DFT results

Task: estimate the AFQMC result for RbKF$_{2}$ (#225).
Answer: cohesive energy 3.703 eV atom⁻¹

Q: What does AFQMC give for MgC$_{2}$ (#12)?
A: The cohesive energy is 5.258 eV atom⁻¹.

Task: estimate the AFQMC result for MgTe (F-43m).
Answer: cohesive energy 3.049 eV atom⁻¹
As measured, MgTe (phase not stated) has a cohesive energy of 2.86 eV per atom (heats of formation).

Q: What does AFQMC give for CuGaS$_{2}$ (#166)?
A: The cohesive energy is 3.699 eV atom⁻¹.

Q: What does AFQMC give for CaSiN$_{2}$ (#122)?
A: The cohesive energy is 5.473 eV atom⁻¹.

Task: estimate the AFQMC result for CaMg$_{3}$O$_{4}$ (#65).
Answer: cohesive energy 5.187 eV atom⁻¹

Q: What does AFQMC give for MgHgO2 (R-3m)?
A: The cohesive energy is 3.607 eV atom⁻¹.

Task: estimate the AFQMC result for Cs$_{2}$H$_{2}$TeSe (#1).
Answer: cohesive energy 2.635 eV atom⁻¹